formula, space group, case, functional, remark, result
MnNbO4, "Cmmm, No. 65", -, PBE, not the ground state, maximum local spin moment 3.151 Bohr magnetons
ordered Sn0.375Si0.125Ge0.5, "Amm2, No. 38", -0.8% uniaxial strain along [001], PET-OMAD-S (machine-learned potential), -, average volume per atom 26.6 Å³ per atom